DFT results

Formula  Symmetry  Case  Functional  Remark  Result
Mg3Pd2AuGa3  P-62m, hexagonal  neutral gallium vacancy, 27 atoms/cell  HSE06  -  density of electronic states g(E) within roughly 0.4 eV on either side of the Fermi level 0.287 states/eV per atom
Hf5RhSb2  I4/mcm, tetragonal  -  PBEsol  -  density of electronic states g(E) within roughly 0.4 eV on either side of the Fermi level 0.976 states/eV per atom
MnNiN2  I-42d, tetragonal  -  TM  -  density of electronic states g(E) within roughly 0.4 eV on either side of the Fermi level 0.708 states/eV per atom
BaCaIr2N2  P-4m2, tetragonal  neutral nitrogen self-interstitial, 24 atoms/cell  LDA  doubtful  density of electronic states g(E) within roughly 0.4 eV on either side of the Fermi level 0.357 states/eV per atom
Rh3CoNi3Al7  P1, triclinic  neutral antisite nickel on the aluminum sublattice (site 4 of 7), 28 atoms/cell  HSE06  -  density of electronic states g(E) within roughly 0.4 eV on either side of the Fermi level 0.319 states/eV per atom
Pt2Al3  P-3m1  Mg substituting for Pt, 1 in 18  r2SCAN-L  -  density of electronic states g(E) within roughly 0.4 eV on either side of the Fermi level 0.184 states/eV per atom
Ca2Ni3P4  P-4m2, tetragonal  cobalt-for-nickel substitution (site 1 of 3), 1 out of 12  r²SCAN  -  density of electronic states g(E) within roughly 0.4 eV on either side of the Fermi level 0.512 states/eV per atom
Mo2BC  Cmcm, orthorhombic  phosphorus-for-carbon substitution, 1 out of 8  PBEsol  -  density of electronic states g(E) within roughly 0.4 eV on either side of the Fermi level 0.386 states/eV per atom
Ti4MoC5  R-3m, rhombohedral  zirconium-for-titanium substitution (site 1 of 2), 25% Zr doping  r2SCAN+SOC  -  density of electronic states g(E) within roughly 0.4 eV on either side of the Fermi level 0.254 states/eV per atom
ScZn2  P63/mmc  neutral Sc-on-Zn antisite (12-fold site), 36-atom cell  LDA  -  density of electronic states g(E) within roughly 0.4 eV on either side of the Fermi level 0.879 states/eV per atom
Sc5Hf3N8  R-3m, rhombohedral  phosphorus-for-nitrogen substitution (next to 3 Hf and 3 Sc), 1 out of 16  TM  -  density of electronic states g(E) within roughly 0.4 eV on either side of the Fermi level 0.198 states/eV per atom
AgSnCrSe3  Cmcm, orthorhombic  -  vdW-DF2  -  density of electronic states g(E) within roughly 0.4 eV on either side of the Fermi level 0.261 states/eV per atom; spin polarization near EF 73.64 %; largest single-site spin moment (m_max) 2.894 μB
In2Al2N3P  Pm, monoclinic  neutral nitrogen vacancy (site 1 of 3), 32 atoms/cell  HSE06  -  density of electronic states g(E) within roughly 0.4 eV on either side of the Fermi level 0.091 states/eV per atom
Pt2CuZn  P4/mmm, tetragonal  cadmium-for-zinc substitution, 1 out of 8  optB88-vdW  doubtful: the average over energy may be far from the value at the Fermi level itself, and can even change the other way  density of electronic states g(E) within roughly 0.4 eV on either side of the Fermi level 0.540 states/eV per atom
La6Ir2PtNi  R3, rhombohedral  palladium-for-platinum substitution, 1 out of 4  r2SCAN+SOC  -  density of electronic states g(E) within roughly 0.4 eV on either side of the Fermi level 0.751 states/eV per atom
BaPd2Sb2  P4/nmm, tetragonal  arsenic-for-antimony substitution (4-fold site), 1 out of 12  PBEsol  doubtful: it relaxed to a cell whose proportions differ from the given one's by over 8%  density of electronic states g(E) within roughly 0.4 eV on either side of the Fermi level 0.512 states/eV per atom